Computed values

- cubic rubidium sulphide [Fm3̄m], on the lattice of Rb2Se: GGA-PBEsol computed Eg^dir 2.098 eV